DFT results

With LDA, we obtain for theta-alumina [C2/m, monoclinic] an E_f of -3.35 eV/atom. When Al2O3 (α, R-3c) is measured, the formation enthalpy is -400.4 kcal/mol (298.16 K).
With r2SCAN, we obtain for the silicon(111) surface (12.6 Å film, hydrogen-capped) an ionization potential of 4.90 eV.
Calculations on Ru3Ir5 [Amm2, orthorhombic] with optB88-vdW yield a DOS within ~0.4 eV of EF of 1.047 states/eV per atom.
With PBEsol, we obtain for the (010) face of scotlandite (lead sulfite) (5.3 Å film) an electron affinity of 2.93 eV.
Calculations on LiZnSb [F-43m] with mBJ yield a calculated maximum gap around the Fermi energy of 1.501 eV and a calculated HOMO-LUMO gap of 1.501 eV.
With LDA, we obtain for nitrogen substituting for carbon (site 2 of 5) in TiSi4C5 [R3m, rhombohedral] (1 in 20) (remark: doubtful: it includes the strain energy of another functional's geometry) a substitution energy of -1.83 eV.
Calculations on neutral antisite antimony on the gallium sublattice (site 1 of 2) in InGa2Al2Sb5 [Cm, monoclinic] (30-atom cell) with HSE06 yield a M_tot per cell of 0.000 μB and a largest single-site spin moment (m_max) of 0.000 μB.
Calculations on AgTeSe2 [I4/mmm] with LDA (remark: doubtful) yield a DOS within ~0.4 eV of EF of 0.489 states/eV per atom.
Calculations on the chalcopyrite-type zinc germanium phosphide(110) surface (3.9 Å film) with HSE06 yield a calculated E_gap of 2.04 eV. Measurements on bulk ZnGeP2 (chalcopyrite, I-42d) find a band gap of 2.2 eV (298 K).
With PBEsol, we obtain for ZrTi2 [P6/mmm, hexagonal] a DOS within ~0.4 eV of EF of 1.140 states/eV per atom.
With PBE, we obtain for the (010) surface of M-type LuTaO4 [C2/c] (10.9 Å film) a surface formation energy of 1.32 J m-2.
Calculations on Ga4TeS3Se2 [P1, triclinic] with PBE yield an E_f of -0.59 eV/atom.